Simulation summary

[r²SCAN] Ca2Ga2In in Immm: crystallographic density Dx = 4.465 g/cm^3, mean nearest-neighbour (NN) spacing = 2.857 angstrom, lattice parameter a = 4.381 angstrom, b = 5.976 angstrom, unit-cell edge length c = 9.500 angstrom, mean bond length between the Ga site and its 3 nearest neighbours = 2.701 angstrom
[r²SCAN] TiTa2Cr in P4/mmm, No. 123: crystallographic density Dx = 11.90 g/cm^3, mean nearest-neighbour (NN) spacing = 2.711 angstrom, lattice parameter a = 3.109 angstrom, unit-cell edge length c = 6.665 angstrom, mean bond length between the Ta site and its 13 nearest neighbours = 2.887 angstrom
[r²SCAN] Y2Ag2Ga in Cmmm, No. 65: crystallographic density Dx = 6.913 g/cm^3, mean nearest-neighbour (NN) spacing = 2.867 angstrom, lattice parameter a = 4.441 angstrom, b = 14.33 angstrom, unit-cell edge length c = 3.496 angstrom, mean bond length between the Ag site and its 9 nearest neighbours = 2.987 angstrom
[r²SCAN] rock-salt strontium selenide, -3.6% biaxial strain in the (001) plane: crystallographic density Dx = 4.761 g/cm^3, mean nearest-neighbour (NN) spacing = 3.026 angstrom, shortest bond length from Se to its first coordination sphere = 3.026 angstrom, longest Se bond length in the first coordination shell = 3.173 angstrom, out-of-plane strain ε⊥ for the (001) orientation = 1.099 %; vs lab value: unstrained SrSe (Fm-3m): density = 4.54 g/cm³
[rVV10] ordered Cd0.5Hg0.5O in Pmmn, No. 59: crystallographic density Dx = 9.946 g/cm^3, mean nearest-neighbour (NN) spacing = 2.388 angstrom, lattice parameter a = 3.451 angstrom, b = 4.801 angstrom, unit-cell edge length c = 6.953 angstrom, average distance d_avg from Hg to the 2 nearest atoms = 2.402 angstrom
[r²SCAN] Ca2Ga4Se5S3 in P1: crystallographic density Dx = 4.154 g/cm^3, mean nearest-neighbour (NN) spacing = 2.441 angstrom, lattice parameter a = 6.060 angstrom, b = 6.086 angstrom, unit-cell edge length c = 10.52 angstrom, average distance d_avg from S to the 2 nearest atoms = 2.302 angstrom
[r²SCAN] CsSrInI6 in P312, No. 149: crystallographic density Dx = 3.789 g/cm^3, mean nearest-neighbour (NN) spacing = 3.090 angstrom, lattice parameter a = 8.091 angstrom, unit-cell edge length c = 8.478 angstrom, avg. 1NN shell distance (I site) = 2.951 angstrom
[r²SCAN] TaMnIr2 in I-4m2, No. 119 (remark: not the ground state): crystallographic density Dx = 17.33 g/cm^3, mean nearest-neighbour (NN) spacing = 2.690 angstrom, lattice parameter a = 3.805 angstrom, unit-cell edge length c = 8.214 angstrom, mean bond length between the Mn site and its 12 nearest neighbours = 2.763 angstrom